With Boltzmann equation in PET-MAD, on a structure that the potential relaxed and DFT didn't, we obtain for Cu3VO4 (Pmn21) (temperature: 300) a MLIP-BTE average phonon linewidth normalized by frequency at 300 K of 9.60 %.

Calculations on PbHgSe2 (P3m1) with r2SCAN+rVV10 yield a bulk elastic modulus of 46 GPa.